amorphous InGaZnO4 (cooled at 3 K/ps), O atom (neighbours Ga at 1.82 Å (which has 4 O), Zn at 2.04 Å (4 O), In at 2.15 Å (5 O); 4.0 Å from the defect) at an O vacancy (charge 0; the missing O was bonded to 2 In and 1 Zn; nearest metals Zn at 1.6 Å, In at 1.9 Å, In at 1.9 Å, Ga at 3.3 Å and Zn at 3.6 Å)
functional: HSE06 ΔSCF on r²SCAN geometries
remark: not checked against measurements; a learned potential made the glass
O 1s core-level binding energy shift relative to the O average in the defect-free film: -0.24 eV